First-principles data

Q: What does r2SCAN give for Mg3MoN4 (Pmn21)?
A: The vibrational free energy (50 K) is 79 meV/atom, the vibrational free energy (100 K) is 78 meV/atom, the vibrational free energy (200 K) is 72 meV/atom, the vibrational free energy (298 K) is 60 meV/atom, the vibrational free energy (600 K) is -11 meV/atom and the vibrational free energy (1000 K) is -159 meV/atom.

Q: What does r2SCAN+rVV10 give for Ag₂Sn₃Te₄ (C2/m)?
A: The vibrational free energy (50 K) is 13 meV/atom, the vibrational free energy (100 K) is 3 meV/atom, the vibrational free energy (200 K) is -33 meV/atom, the vibrational free energy (298 K) is -81 meV/atom, the vibrational free energy (600 K) is -272 meV/atom and the vibrational free energy (1000 K) is -585 meV/atom.

Q: What does r2SCAN+U give for CoMnCrO4 (P4122)?
A: The vibrational free energy (50 K) is 75 meV/atom, the vibrational free energy (100 K) is 74 meV/atom, the vibrational free energy (200 K) is 69 meV/atom, the vibrational free energy (298 K) is 56 meV/atom, the vibrational free energy (600 K) is -16 meV/atom and the vibrational free energy (1000 K) is -165 meV/atom.

Task: estimate the r2SCAN result for BaMg₂(AsO₄)₂ (R-3).
Answer: vibrational free energy (50 K) 74 meV/atom, vibrational free energy (100 K) 72 meV/atom, vibrational free energy (200 K) 63 meV/atom, vibrational free energy (298 K) 47 meV/atom, vibrational free energy (600 K) -37 meV/atom and vibrational free energy (1000 K) -202 meV/atom

Q: What does r2SCAN+U give for Ni(VO)₂(PO₄)₂·4H₂O (I4/m)?
A: The vibrational free energy (50 K) is 156 meV/atom, the vibrational free energy (100 K) is 155 meV/atom, the vibrational free energy (200 K) is 149 meV/atom, the vibrational free energy (298 K) is 138 meV/atom, the vibrational free energy (600 K) is 77 meV/atom and the vibrational free energy (1000 K) is -49 meV/atom.

Task: estimate the r2SCAN+U result for CaV₂O₄ (P2₁/c).
Answer: vibrational free energy (50 K) 69 meV/atom, vibrational free energy (100 K) 68 meV/atom, vibrational free energy (200 K) 62 meV/atom, vibrational free energy (298 K) 49 meV/atom, vibrational free energy (600 K) -26 meV/atom and vibrational free energy (1000 K) -182 meV/atom

Q: What does r2SCAN give for BaRhRuO6 (P312)?
A: The vibrational free energy (50 K) is 65 meV/atom, the vibrational free energy (100 K) is 62 meV/atom, the vibrational free energy (200 K) is 52 meV/atom, the vibrational free energy (298 K) is 34 meV/atom, the vibrational free energy (600 K) is -58 meV/atom and the vibrational free energy (1000 K) is -235 meV/atom.

Q: What does r2SCAN give for PdAl₂ (Fm-3m)?
A: The vibrational free energy (50 K) is 38 meV/atom, the vibrational free energy (100 K) is 36 meV/atom, the vibrational free energy (200 K) is 21 meV/atom, the vibrational free energy (298 K) is -4 meV/atom, the vibrational free energy (600 K) is -121 meV/atom and the vibrational free energy (1000 K) is -336 meV/atom.